Simulation summary

F$\bar{4}$3m InAs(110) deposited on I$\bar{4}$2d CuInSe$_{2}$(110)
functional: r2SCAN+rVV10 with dielectric-dependent hybrid r2SCAN band edges
valence offset (film less substrate): 0.28 eV

crystalline AuPt/amorphous HfO$_{2}$ interface, with 4.5 O/nm² at the interface
functional: r²SCAN
remark: a learned potential made the glass
work function of the parted electrode: 6.643 eV
unrelaxed work of separation: 2.413 J/m²

amorphous Zn$_{0.7}$Zr$_{0.3}$O$_{0.79}$N$_{0.34}$ on top of GaN
functional: dielectric-dependent PBE0
remark: a learned potential made the glass
calculated insulator gap: 3.132 eV

Cmcm TiSi$_{2}$(021)/Pnma SnS(100) interface
functional: r2SCAN+rVV10
remark: this method failed a lab check: work of separation
work of separation: 0.61 J/m²

Fm$\bar{3}$m MnSe(100) deposited on I$\bar{4}$2d ZnSnP$_{2}$(110)
functional: r2SCAN+rVV10 with HSE06 band edges
valence offset (film less substrate): 0.03 eV
conduction offset (film less substrate): 0.51 eV

ErAs(001)//GaAs(001) interface (As-terminated), In_Ga substitutional, incorporated dose: 1.56x10^14 at/cm2
functional: r²SCAN
remark: an idealized interface; this method failed its lab check on Si and Ge
segregation energy (from the interior of GaAs): -0.21 eV

Fm$\bar{3}$m HfB$_{12}$(111) contact on P$\bar{3}$m1 CaMg$_{2}$N$_{2}$(0001)
functional: r2SCAN+rVV10 with HSE06 band edges
remark: this method failed a lab check: a barrier's change between two metals on one substrate
electron barrier: 2.06 eV
hole barrier: 1.25 eV

RuB$_{2}$ in contact with AlGaSb$_{2}$(001)
functional: r2SCAN with HSE06 band edges
remark: this method failed its lab check
electron barrier: 0.39 eV
hole barrier: 0.45 eV

Al0.125In0.875As–InP0.8125As0.1875 heterointerface, coherently strained to (001)-oriented InP0.8125As0.1875
functional: HSE06+SOC
electron barrier from the first layer into the second: 0.204 eV
hole barrier from the first layer into the second: 0.359 eV
calculated first layer's gap: 0.593 eV
calculated second layer's gap: 1.157 eV

Ca$_{3}$Ni/amorphous ZrO$_{2}$ interface
functional: r²SCAN
remark: a learned potential made the glass; this method failed a lab check: effective work function on HfO₂
effective work function: 3.526 eV

P2$_{1}$3 RhSi(100) contact on I23 Bi$_{12}$SiO$_{20}$(100)
functional: r2SCAN+rVV10 with HSE06 band edges
remark: this method failed a lab check: a barrier's change between two metals on one substrate
hole barrier: 2.42 eV

R$\bar{3}$c Ti$_{2}$O$_{3}$(01$\bar{1}$2)/Pmc2$_{1}$ AlInN$_{2}$(010) [wurtzite (10-10)] interface
functional: r2SCAN+rVV10
remark: this method failed a lab check: work of separation
work of separation: 1.92 J/m²

P2/c ZnWO$_{4}$(010) deposited on P4$_{2}$/mnm ZnF$_{2}$(100)
functional: r2SCAN+rVV10 with HSE06 band edges
valence offset (film less substrate): 1.71 eV
conduction offset (film less substrate): -0.09 eV

F$\bar{4}$3m AlAs(110) deposited on Cmc2$_{1}$ BaMgF$_{4}$(010)
functional: r2SCAN+rVV10 with HSE06 band edges
valence offset (film less substrate): 6.12 eV
conduction offset (film less substrate): -1.36 eV

C2/m Al$_{2}$O$_{3}$(100)/Pnma LaYO$_{3}$(100) interface
functional: r2SCAN+rVV10
work of separation: 1.28 J/m²
shortest distance across: 1.85 Å
interface dipole: 0.94 eV

NiGa on BAs(110)
functional: r2SCAN with HSE06 band edges
remark: this method failed a lab check: a barrier's change between two contacts on one III–V crystal; this method failed a lab check: a barrier's change between two nitrides or other such compounds on Si or Ge
electron barrier: 1.55 eV
hole barrier: 0.22 eV